DFT results

Formula; Space group; Case; Theory; V/N [Å³ per atom]
trigonal MgZnSeTe; P3m1; -; PET-MAD-S 1.6 (machine-learned potential); 28
monoclinic CrW7; C2/m; -; DFT (PBE); 16
orthorhombic NiPdGe2; Pmn2_1; -; PET-OMat-S (machine-learned potential); 15
TiV2NbO8; C2/m; +1% biaxial strain in the (010) plane; DFT (PBE); 11